monoclinic BiMoTi4 (space group C2/m, No. 12), (1 1 0) slab, d_slab = 12.9 Å; r2SCAN+SOC; theoretical band gap 0.00 eV
hexagonal IrV3Zr2 (space group P6_3/mmc, No. 194); DFT-PBEsol; volume 16.1 Å³ per atom
tetragonal Cu2AuGeTe4 (space group I-42m, No. 121), point defect S_Te, sublattice concentration 1/16; hybrid DFT (HSE06); density of states within about 0.4 eV of the Fermi level 0.376 states/eV per atom
trigonal ordered In0.25Ga0.75Te0.75S0.25 (space group P3m1, No. 156), point defect In_i (q = 0), 32-atom supercell, referenced to the pure elements; MACE-MPA-0+D3(BJ) (machine-learned potential); formation energy 0.73 eV
tetragonal BiAg5Mg4 (space group P4/mmm, No. 123), (1 1 0) slab, d_slab = 4.8 Å; HISS; work function 3.84 eV
tetragonal CoRh4 (space group I4/m, No. 87); SevenNet-0 (machine-learned potential); lowest optical phonon at the zone centre (negative if imaginary) 123.7 cm⁻¹
Au5In6Sb4 (space group P1), Cd substituting for In (site 5 of 6), 1 in 12; DFT-PBEsol; substitution energy 0.00 eV
monoclinic ReMo2WSe8 (space group Pm, No. 6), 2D slab, 1-layer; optB86b-vdW; work function 3.93 eV